CoPtNi(010) surface (Imm2), 5.4 Å film / DFT (PBEsol) / net spin moment 1.03 μB/atom
BiCu(11-20) surface (P63/mmc), 6.6 Å film / DFT (PBE) (remark: doubtful) / density of states within about 0.2 eV of the Fermi energy 0.594 states/eV per atom
Mg2GeSiN4 (Pc), aluminum atom occupying a silicon lattice site (Al(Si)), 1 in 4 / DFT (LDA) (remark: doubtful) / total spin magnetic moment of the cell 0.000 μB / highest spin magnetic moment among all atomic sites 0.000 μB
BiSbSeTe2, neutral antimony vacancy (V(Sb)) in a sheet, 35-atom cell, from the pure elements / PBE+D3(BJ) (remark: doubtful: it includes the strain energy of another functional's geometry) / ΔEf 2.71 eV
zinc-blende InN(110) surface, 3.5 Å film / BLYP / ionization energy 5.15 eV
WSSe (R3m) / PBE+D3(BJ) / a-axis lattice constant 3.220 angstrom / c lattice constant 18.55 angstrom / D_calc 8.820 g/cm³ / mean NN distance 2.452 angstrom / mean layer spacing 6.184 angstrom
VWSi (P-62m) / DFT (r2SCAN) / density of states within about 0.4 eV of the Fermi energy 0.517 states/eV per atom
WMoSi4(101) surface (P4/mmm), 8.9 Å film / PW91 / electron work function 5.01 eV
TiPtSi2(010) surface (Pmc21), 4.7 Å film / DFT (LDA) / density of states within about 0.2 eV of the Fermi energy 0.830 states/eV per atom
BeZnSe2 (R3m), neutral zinc vacancy (V(Zn)), 28-atom cell / DFT (r2SCAN) / avg. 1NN radial relaxation around the defect (+ outward, − inward) -0.143 angstrom / maximum host-atom displacement 0.200 angstrom
B2CTe (R3m), freestanding sheet, 1 layer / rev-vdW-DF2 / formation energy 0.82 eV/atom
HfNb2CN2 (P-3m1), boron atom occupying a carbon lattice site (B(C)), 1 in 4 / SevenNet-l3i5 (machine-learned potential) / ΔE_sub 0.09 eV
HfNbS4 (P-3m1), nitrogen atom occupying a sulfur lattice site (N(S)) (next to 3 Hf), 25% N / r2SCAN+D3(BJ) / a-axis lattice constant 3.347 angstrom / c lattice constant 10.96 angstrom / ⟨dNN⟩ (dopant site, 3-fold coordination) 2.066 angstrom / relative change in volume per atom -14.64 %
2H-SiGe(11-20) surface, 11.9 Å film, hydrogen-capped / DFT (PBE) / ionization energy 4.52 eV
SnSeS (Imma) / DFT (r2SCAN) (remark: doubtful: it includes the strain energy of another functional's geometry) / formation energy -0.46 eV/atom
Li2TaNbO6 (R3), neutral lithium vacancy (V(Li)) (site 2 of 2), 40-atom cell, from the pure elements / MACE-MPA-0 (machine-learned potential) / ΔEf 4.09 eV
K5Cl4Br (R-3m), Sr substituting for K (site 2 of 3), 6.67% Sr / PBE+D3(BJ) (remark: doubtful: the moment doesn't fit the electron count, so bands are partly filled on this k-mesh) / total spin magnetic moment of the cell 0.553 μB / highest spin magnetic moment among all atomic sites 0.043 μB
Zr3CN(0001) surface (R-3), 15.8 Å film / DFT (PBEsol) / electron work function 4.65 eV
AlGaF6 (P4/mmm) / PBE+D3(BJ) (remark: doubtful) / hole effective mass (harmonic mean over directions) 3.200 m₀
YPtGa3 (I-4m2), aluminum atom occupying a gallium lattice site (Al(Ga)) (5-fold site), 1 in 15 / DFT (PBEsol) / ΔE_sub -0.02 eV
Y2O3 (Pbcn), (010) surface, 11.6 Å film / DFT (PBE) / mean NN distance 2.211 angstrom / film thickness measured between the outermost atomic centers 10.68 angstrom / smallest interatomic separation 2.071 angstrom
CuPt-ordered InAlP2 (R3m), (11-20) surface, 4.0 Å film / DFT (PBEsol) / mean NN distance 2.353 angstrom / film thickness measured between the outermost atomic centers 2.634 angstrom / smallest interatomic separation 2.300 angstrom
InAlGaAs3 (C2221) / PET-OMAD-S (machine-learned potential) / volume per atom 24.5 Å^3/atom
CdSnAs2(11-20) surface (R-3m), 4.0 Å film / DFT (LDA) / CBM depth below vacuum 4.22 eV [experimental value: CdSnAs2 (I-42d): electron affinity 4.9 eV]